We ran r2SCAN on DyMoO4Br in P-1 and found that its volume is 18 Å³ per atom. When CoNi2IrAl4 in R-3m is calculated with r2SCAN, the interband ε2 (0.5 eV) is 65, the interband ε2 (0.75 eV) is 33, the interband ε2 (1 eV) is 29, the interband ε2 (1.25 eV) is 23, the interband ε2 (1.5 eV) is 16 and the interband ε2 (2 eV) is 13. We ran HSE06 on the sodium lithium molybdenum oxide NaLiMoO4 in Cmcm and found that its computed band gap is 5.8 eV. We ran r2SCAN on the Ca-Au-Al-Sn compound Ca2Au4Al3Sn in P-4m2 and found that its volume is 21 Å³ per atom. We ran r2SCAN on NbCoB4 in P6/mmm and found that its volume is 8 Å³ per atom. When YP5O14 in C2/c is calculated with r2SCAN, the hole mass (normal to the ab plane) is 4.5 m_e, the hole mass (along a) is 12 m_e and the hole mass (along b) is 19 m_e. When the barium cerium aluminum oxide Ba3CeAl2O8 in P-3m1 is calculated with r2SCAN, the electron density of states mass is 42 m_e, the effective density of conduction states at 300 K is 6.9e+21 per cm³, the distance to the next conduction band is 0.24 eV, the hole mass is 6.8 m_e, the hole density of states mass is 10 m_e and the effective density of valence states at 300 K is 8.2e+20 per cm³. When the potassium manganese bromide K3Mn2Br8 in R-3m is calculated with HSE06, the computed band gap is 0.0 eV. We ran r2SCAN on the hafnium nickel tin antimonide Hf10NiSnSb4 in I422 and found that its electrons per atom (filled shells, Hf 5d) is 3.2, its band centre from the Fermi level (filled shells, Hf 5d) is -1.94 eV, its electrons per atom (filled shells, Ni 3d) is 8.7, its band centre from the Fermi level (filled shells, Ni 3d) is -1.99 eV, its electrons per atom (filled shells, Sn 5s) is 1.2 and its band centre from the Fermi level (filled shells, Sn 5s) is -8.57 eV. We ran HSE06 on the barium indium selenide Ba3In2Se6 in C2/c and found that its computed band gap is 2.8 eV. We ran r2SCAN+U on Cu2NbV3(PO4)6 in P1 and found that its elastic constant (C44) is 41.6 GPa, its elastic constant (C55) is 51.7 GPa, its elastic constant (C66) is 54.3 GPa, its elastic constant (C14) is 9.6 GPa, its elastic constant (C15) is 12.2 GPa and its elastic constant (C16) is 3.7 GPa. We ran r2SCAN on Mg2AgZnGa in P21/m and found that its resistivity times mean free path along worst axis is 21.1 ×10⁻¹⁶ Ω m².